Simulation summary

Calculations on the (001) surface of Ag2Ti2O2(AsO4)(PO4) [Pna21] with r2SCAN+rVV10 yield a surface energy per unit area of 0.93 J/m².